Computed values

a Si vacancy decorated with 3 H atoms near the interface of Si$_{3}$N$_{4}$ on Si(001) (3.8 Å from interface 1 on the Si side) was studied in HSE06 (remark: one site in one model; shallow levels aren't counted), where its stable charge with the Fermi level at the VBM of Si equals 1 e and its stable charge with the Fermi level at the CBM of Si equals -1 e.

Substitutional Bi on the Nb site (Bi$_{\mathrm{Nb}}$) in hexagonal niobium nitride (NbN) in P$\bar{6}$m2, #187 was studied in RPBE on r2SCAN geometries (remark: not checked against measurements), where its solution energy (against bulk Bi and bulk Nb) equals 6.46 eV.

The band of the bend of OH bonded to Ga and In (the 4th highest in wavenumber of 4 such; 2 modes per cell) at the reacting site after the step O-H* + WF6 → O-WF5* + HF on amorphous InGaZnO4 with 6.9 OH per nm² (1.2 nm² cell) was studied in r2SCAN+rVV10 (remark: such values missed their lab check in r2SCAN+rVV10; one small patch, and a learned potential made the glass; the product may have lower forms), where its harmonic wavenumber of the band's lowest mode equals 483 cm-1 and its harmonic wavenumber of the band's highest mode equals 491 cm-1.

the gas-phase dissociative ionization e⁻ + Zr(NMe2)4 → Zr(NMe2)3 + NMe2⁺ (rearranged) + 2 e⁻ was studied in ωB97M-V//ωB97X-D3(BJ) (remark: not checked against measurements), where its thermochemical threshold energy at 0 K equals 9.55 eV.

S diffusion along the coherent interface of Cu(111) with two sheets of h-BN (matched at 1:1 surface cells, rotated by 0°, BN strained by 0.7% and 0.7%) was studied in rev-vdW-DF2 (remark: the same calculation in r2SCAN missed its lab check; an idealized interface), where its segregation energy from its most stable site in bulk Cu (negative if bound) equals -1.27 eV.

Within PBEsol, randomly distributed Si vacancies in orthorhombic scandium monosilicide (ScSi) in Cmcm, #63 (12% of Si sites or 6.2 defects per 100 total sites, initial magnetic moments parallel) (remark: from only two cells; relaxed without spin) is found to have a density of states at the Fermi level of 0.66 states/(eV atom).

Within HSE06, an N dangling bond (backed by three Ga) with added F near the interface of Si3N4 on the polar faces of GaN (1.1 Å into the GaN from interface 2, the N face, (000-1), of GaN against Si3N4) (remark: one site in one model; the site was built around H, so may be tight; a lower structure may be missing; not checked against measurements) is found to have a binding energy (positive if bound) relative to interstitial F 4.9 Å into the GaN (Fermi level at the VBM of GaN) of 1.63 eV and a binding energy (positive if bound) relative to interstitial F 4.9 Å into the GaN (Fermi level at mid-gap of GaN) of 2.00 eV.

An O atom (neighbours In at 2.09 Å (which has 5 O), In at 2.13 Å (6 O), In at 2.22 Å (6 O), In at 2.23 Å (6 O)) in a-In-Zn-O (cation ratio In:Zn = 2:1) (quenched structure 2, no defects, broadening of 1 eV, energy axis shifted so the ZnO peak matches experiment) was studied in LAK with a full core hole on r2SCAN geometries (remark: not checked against measurements; a learned potential made the glass), where its peak cross-section of the O K-edge absorption (1st of 2 peaks) equals 1.30 Mb and its peak cross-section of the O K-edge absorption (2nd of 2 peaks) equals 0.78 Mb.

An O atom (bonded to 1 Ga and 3 Zn; to 1 Ga and 2 Zn without the defect; 2.90 Å from the defect) at an O vacancy (charge +2; the missing O was bonded to 1 Ga and 3 Zn; nearest metals Zn at 2.0 Å, Zn at 2.5 Å, Zn at 2.8 Å, Zn at 2.8 Å and Ga at 3.0 Å) in amorphous multicomponent oxide with In, Ga and Zn cations in a mole ratio of 1:3:6 was studied in HSE06 on r2SCAN geometries (remark: such values missed their lab check; a learned potential made the glass; includes a lasting rearrangement of the glass), where its quadrupole coupling C_Q of ¹⁷O equals -2.75 MHz.

AlN (wurtzite), O content 6.25% of anion sites, compensating cation vacancies 2.08% of cation sites ((0001) film at +2% biaxial strain, Al47N45O3 cell, uniform polarization reversal through the layered hexagonal structure) was studied in r2SCAN, where its spontaneous polarization (half the charge switched along c) equals 121.3 μC/cm².

An Ag substitutional on Ce in ceria (CeO2) in Fm-3m was studied in G0W0@r2SCAN + r2SCAN relaxation energies (remark: less sure for a partly filled d or f shell; r2SCAN misplaces the host's 4f levels; a charge may not be stable; the host's gap may be too narrow; not converged with the cell's size; not checked against measurements), where its transition level above valence band (-1/-2) equals 1.84 eV and its transition level above valence band (-2/-3) equals 1.83 eV.

Within TASK on r2SCAN+rVV10 geometries, a shorted PbZr$_{0.5}$Ti$_{0.5}$O$_{3}$-based FeCAP (P4mm phase, (001) orientation) with Ir(001) electrodes (16 cation planes thick, ending in (Zr,Ti)O2 below and PbO above, ordered alloy, fcc Ir strained to fit the film, abrupt single-domain model) (remark: not checked against measurements; a band edge is near the Fermi level in r2SCAN+rVV10, so carriers may spill into the film) is found to have a difference between the polarities in the two interfaces' mean electron barrier (polarized up minus down) of 0.52 eV.

An O atom (bonded to 2 Ga and 2 Zn; 2.81 Å from the defect) at interstitial H (charge +1; as a hydroxyl; nearest metals Zn at 2.2 Å, Zn at 2.6 Å, Ga at 2.7 Å, Ga at 2.8 Å and In at 2.9 Å) in amorphous In-Ga-Zn oxide (In:Ga:Zn = 1:2:1) was studied in r2SCAN (remark: not checked against measurements; a learned potential made the glass; without the cell's charged background, about 0.2 eV higher per unit of positive charge; with the core hole its sign may differ), where its initial-state O 1s binding-energy shift (relative to its element's mean in the defect-free film) equals -0.02 eV and its initial-state O 1s binding-energy shift (relative to the same atom without the defect) equals 0.32 eV.

The reaction O-Zr(NEtMe)3* + H2O → O-Zr(NEtMe)2(OH)* + HNEtMe (co-reactant's ligand exchange; following O-H* + Zr(NEtMe)4 → O-Zr(NEtMe)3* + HNEtMe; the grafted Zr is bonded to one O and one OH of the surface) on amorphous Ta$_{2}$O$_{5}$ with a surface OH concentration of 4.7 per nm² (surface cell area 1.27 nm²) was studied in RPBE//r2SCAN+rVV10 (remark: not checked against measurements; one patch of a glass that a learned potential made), where its adsorption energy before reaction (negative if bound) equals -0.43 eV and its reaction energy (from the separated reactants to the separated products, at the best site found) equals -1.14 eV.

An O atom (bonded to 4 In; 3.96 Å from the defect) at interstitial H (charge -1; as a hydroxyl; nearest metals In at 2.6 Å, In at 2.7 Å, In at 2.8 Å, In at 2.8 Å and In at 2.9 Å) in amorphous In2O3 was studied in HSE06 on r2SCAN geometries (remark: such values missed their lab check; a learned potential made the glass; metals trap two of the electrons, and in HSE06 such forms are almost never as stable as charge +1; includes a lasting rearrangement of the glass; the sign means little, as η is near 1), where its quadrupole coupling C_Q of ¹⁷O equals 1.68 MHz.

Within HSE06 on r2SCAN+rVV10 geometries, layered hexagonal (held flat) AlN with Mg on 12.5% of the cation sites and Zr on 12.5% of the cation sites, with the dopants confined to every second basal plane (Al$_{36}$Mg$_{6}$Zr$_{6}$N$_{48}$ periodic cell, no epitaxial constraint, relaxed lattice) (remark: this method missed its lab check) is found to have a calculated band gap (counting any defect levels) of 2.38 eV.

Substitutional Ni on the Al site (Ni$_{\mathrm{Al}}$) in cubic Al$_{8}$SbAs$_{7}$ in F$\bar{4}$3m, #216 (ordered alloy, 16e, local environment 3As+1Sb, average bond 2.49 Å) was studied in HSE06 (remark: this method missed its lab check on levels), where its emission width at 300 K (electron capture at charge 0) equals 0.22 eV.

tetragonal (P42/nmc) Hf0.5Zr0.5O2 with Er on 6.25% of the cation sites and compensating vacancies on 1.56% of the O sites (clamped to the polar phase's (001) plane at +2% biaxial strain, in its own lowest orientation, one quasi-random Hf15Zr15Er2O63 cell) was studied in r2SCAN (remark: the same calculation in r2SCAN+rVV10 missed its lab check; the tetragonal cell is distorted, and is tetragonal only on average), where its energy relative to the polar Pca21 film equals -32.1 meV per formula unit.

An O atom (bonded to 2 Ga and 2 Zn at 1.83 to 2.43 Å) in amorphous Ga-Zn oxide (Ga:Zn = 1:2) (defect-free, quenched sample 6) was studied in r2SCAN with semicore states (remark: such values missed their lab check; a learned potential made the glass), where its quadrupole coupling C_Q of ¹⁷O equals 5.09 MHz.

Within HSE06, substitutional Rh on the Sn site (Rh$_{\mathrm{Sn}}$) in rutile tin dioxide in P4$_{2}$/mnm, #136 (charge +1, spin 1, about D2h symmetry, nucleus: O with 1 Rh at 1.95 Å and 2 Sn at 2.14 Å, 1.95 Å from the atom with the most spin, mean of 2 alike) is found to have a principal ¹⁷O hyperfine value (smallest in size) of 0.24 MHz, a principal ¹⁷O hyperfine value (middle in size) of 7.70 MHz, a principal ¹⁷O hyperfine value (largest in size) of -23.2 MHz and a core-polarization part of the isotropic ¹⁷O hyperfine coupling of 9.57 MHz.

Within LC-ωPBE-D3(BJ)/SMD//B3LYP-D4, the aqueous Ge(SiH$_{3}$)(OH)F-SiH$_{3}$ + F⁻ reaction (Ge–Si cleavage, SiGe cluster model) (3 added explicit waters, c(etchant) = 1 mol/L, along the associative path) (remark: this method missed its lab check; B3LYP-D4 and ωB97M-V disagree, so the saddle may be misplaced; ωB97M-V's barriers for Ge and SiGe are far above those from measured etch rates) is found to have a Gibbs energy barrier at 25 °C (largest rise from the reactants or any minimum reached first) of 148.3 kJ/mol and a log10 of the Eyring rate per bond in s⁻¹ (25 °C, 1 mol/L of etchant) of -13.2.

Within HSE06, Fe on Al's site in wurtzite AlN in P63mc (charge +1, spin 2, about C3v symmetry, nucleus: Al with 4 N at 1.88 to 1.94 Å, 3.06 Å from the atom with the most spin, mean of 3 alike) is found to have a quadrupole coupling eQVzz/h of ²⁷Al of 6.13 MHz, a field-gradient asymmetry η of 0.14, a net spin on the atom (in its Voronoi cell) of 0.004 electrons, a net s spin on the atom (in its PAW sphere) of 0.001 electrons and a net d spin on the atom (in its PAW sphere) of 0.001 electrons.

Within HSE06 ΔSCF on r2SCAN+rVV10 geometries, an N atom (in C11H24N3Zr; bonded to H, 2 C and Zr) of reacted ZrCp(NMe2)3 (turned into C11H24N3Zr (with H from the slab, on O)) on OH-terminated anatase TiO$_{2}$(001) (4.7 terminal OH nm⁻²) (coverage 0.78 × 10¹⁴ cm⁻²) (remark: its lab check passed, but had no case like this; the real surface's full reconstruction is left out; other products may be lower) is found to have a core-level N 1s binding energy (from the vacuum level of the adsorbate-free surface, calibrated to one measured line) of 405.17 eV.

Within optB88-vdW//rev-vdW-DF2, the reaction Ru(CH2CHCHCH2)(PhEt)* + O* → Ru(CH2CHCHCH2)* + cyclo[C(CH2CH3)(O)CHCHCHCHCH]* on Ru(0001) precovered with 5.0 O per nm² (1.59 nm² cell, PhEt: ethylbenzene) (remark: the same calculation in rev-vdW-DF2 missed its lab check on clean surfaces' barriers; a pose with a barely broken bond is lower; an adsorbed state may be short-lived; the barrier may be far too high, as the path may not begin at the reactant's lowest pose; the barrier may be too low, as DFT didn't follow the whole path; DFT didn't follow the whole path) is found to have an activation barrier from the separately adsorbed reactants of 1.14 eV.

Within optB86b-vdW on r2SCAN geometries, Ti diffusion by exchange with a vacancy in cubic purple plague (AuAl$_{2}$) in Fm$\bar{3}$m, #225 (substitutional on the Al site, paired with V_Al) (remark: not checked against measurements) is found to have a solute-vacancy binding energy (positive if they attract) of 0.04 eV.

Within HISS, an O vacancy near the interface of amorphous HfO2 on monolayer WS2 (3.2 Å into the amorphous HfO2 from interface 1, total charge 0, reaction: among the atoms of the O vacancy + H2, a step that breaks Hf-H and forms Hf-H) (remark: one path at one site in one model; the start was held apart, and is no minimum; not checked against measurements) is found to have a reaction energy (final less initial state) of -1.47 eV.

Substitutional Fe on the Ga site next to substitutional Sn on the Ga site (Fe$_{\mathrm{Ga}}$–Sn$_{\mathrm{Ga}}$) in wurtzite gallium nitride (ground-state structure at each charge state q) was studied in DD-r2SCAN (remark: not checked against measurements), where its relaxation volume (charge +1, Fermi level at the valence band top) equals 7.8 Å³, its relaxation volume (charge +1, Fermi level at the conduction band bottom) equals 13.8 Å³, its slope of the formation energy with tensile biaxial strain in the (001) plane (charge +1, Fermi level at the valence band top) equals -193 meV/%, its slope of the formation energy with tensile strain under uniaxial stress along [100] (charge +1, Fermi level at the valence band top, minimum over orientations) equals -65 meV/% and its slope of the formation energy with tensile strain under uniaxial stress along [100] (charge +1, Fermi level at the valence band top, maximum over orientations) equals -64 meV/%.

MoF$_{6}$ adsorbed on hydroxylated m-HfO$_{2}$(001), 7.6 bridging OH nm⁻² (molecular adsorption, coverage 0.95 nm⁻²) was studied in HSE06-D3//r2SCAN+rVV10 (remark: not checked against measurements; at best metastable, as a reacted form is lower in r2SCAN+rVV10), where its adsorption energy (negative if bound) equals -1.53 eV.

diamond(100)-(2×1), with one H on each dimer atom, after adsorbing 7.9 O per nm² (surface unit cell of 1.01 nm²) was studied in RPBE//r2SCAN+rVV10 (remark: r2SCAN+rVV10 missed its lab check on level shifts), where its shift of the vacuum level from the unmodified surface (against the potential deep in the slab) equals 0.93 eV.

Nb-substituted α-Ga$_{2}$O$_{3}$ (R-3c, 1.56% Nb on the Ga site, 6.5×10²⁰ cm⁻³) (neutral dopants on a regular lattice, r2SCAN cell of the dopant-free crystal, SOC off) was studied in TASK on r2SCAN geometries (remark: not checked against measurements), where its mean energy of the majority-spin Nb d level in the conduction band (above the valence band edge) equals 5.39 eV, its bottom of the majority-spin Nb d level in the conduction band (above the valence band edge) equals 5.39 eV, its top of the majority-spin Nb d level in the conduction band (above the valence band edge) equals 5.40 eV, its filling of the majority-spin Nb d level in the conduction band equals 0.0 % and its share on Nb of the majority-spin Nb d level in the conduction band equals 81 %.

Within DD-PBE0, an O vacancy occupied by a single H atom in amorphous In-Hf-Zn-O (In:Hf:Zn = 3:1:2) (site mean, E$_{F}$ set to the CBM, μ values = ½E(O$_{2}$) and ½E(H$_{2}$)) (remark: a learned potential made the glass; not checked against measurements; some of its traps are shallow in r2SCAN, and may ionise in a larger cell; at some sites another trap is over 1 eV lower) is found to have a formation energy (charge -1) of 4.05 eV.

Within RPBE//rev-vdW-DF2, the CH$_{2}$OH adsorbate on the Rh(211) slab with a pre-existing adlayer of 1.7 Cp rings/nm² (1.78 nm² surface supercell) (remark: the same calculation in rev-vdW-DF2 missed its lab check on clean surfaces; the search may have missed a lower arrangement of the layer) is found to have a formation energy (against CH4(g), H2O(g) and H2(g)) of 1.51 eV.